## O vacancy in the vicinity of the a-InGaZnO4/a-SiO2 interface, 6.4 Å from interface 1 in a-InGaZnO4, coordinated by 1 Ga, 1 In and 1 Zn
HISS results
remark: one site in one model; one charge is only metastable; the glass itself may hold the carrier; a nearby site is lower; a lower state of another sort isn't counted; a lower structure may be missing; the same calculation in HSE06 missed its lab check
thermodynamic transition level ε(+2/+1) relative to the valence band maximum of amorphous InGaZnO4: 3.77 eV